First-principles data

1. Zn4SiN4 (P42/nmc, No. 137): DFT-r2SCAN formation enthalpy -0.19 eV atom⁻¹